Computed values

a tunnelling model on HSE06+SOC gives sample 3 of the contact of amorphous Ti0.50Si0.50 on silicon with Si replaced by P at plane 4, site 1 (4 Si neighbours) a log10 of the contact resistivity in Ω cm² of -9.51.
a tunnelling model on r²SCAN (VASP, relaxed) predicts that wide model 6 of the a-Ti0.50(Si,Ge)0.50/Si0.5Ge0.5 interface with Sb_Ge in plane 4 (site 6, first shell of 2 Ge and 2 Si) has a log10 of the contact resistivity in Ω cm² of -9.27.
a tunnelling model on HSE06+SOC predicts that boron replacing silicon at site 2 (surrounded by 3 Hf and 3 Si) in atomic plane 1 of sample 3 of an amorphous Hf0.50Si0.50 contact on silicon has a log10 of the contact resistivity in Ω cm² of -8.13.
a tunnelling model on r²SCAN (VASP, relaxed) predicts that sulfur replacing silicon at site 4 (surrounded by 1 Co and 4 Si) in atomic plane 2 of sample 2 of an amorphous Co0.50Si0.50 contact on silicon has a log10 of the contact resistivity in Ω cm² of -9.36.
a tunnelling model on HSE06+SOC gives sample 4 of the contact of amorphous Ni0.50Si0.50 on silicon with Si replaced by Al at plane 2, site 3 (4 Si neighbours) a log10 of the contact resistivity in Ω cm² of -9.29.
a tunnelling model on HSE06+SOC predicts that B_i in the a-Ti0.50Ge0.50 layer of a contact to Ge (site 1, coordination 3 Ti + 5 Ge, sample 2) has a log10 of the contact resistivity in Ω cm² of -9.06.
a tunnelling model on HSE06+SOC predicts that silicon contacted by amorphous Ti0.50Si0.50 (wide sample 1) with Se in place of Si at site 8 of plane 5 (4 neighboring Si atoms) has a log10 of the contact resistivity in Ω cm² of -9.45.
a tunnelling model on HSE06+SOC predicts that S in a void of the film (site 1, with 1 Ti, 3 Ge and 3 Si as neighbours) at a contact of amorphous Ti0.50(Si,Ge)0.50 on Si0.5Ge0.5, wide sample 3 has a log10 of the contact resistivity in Ω cm² of -8.89.